{"compound": "amorphous InGaO_x (In/Ga = 1/5)", "system": "Ga atom (bonded to 4 O at 1.82 to 1.86 Å), melt-quench model no. 6, without defects", "method": "LAK on r²SCAN geometries", "remark": "such values missed their lab check; a learned potential made the glass", "quadrupole coupling C_Q of ⁷¹Ga [MHz]": 11.3}
{"compound": "amorphous GaZnO_x (Ga/Zn = 5/1)", "system": "Ga atom (bonded to 5 O; 3.85 Å from the defect) at an O vacancy with one H 2.4 Å away (charge -1; as H on metal; the missing O was bonded to 3 Ga; the metals nearest to the vacant site are Ga at 1.5 Å, Ga at 1.7 Å, Ga at 2.1 Å, Ga at 3.1 Å and Zn at 3.4 Å)", "method": "DFT-r2SCAN", "remark": "such values missed their lab check; a learned potential made the glass; metals trap two of the electrons; the sign means little, as η is near 1", "quadrupole coupling C_Q of ⁷¹Ga [MHz]": -8.0, "field-gradient asymmetry η": 0.98}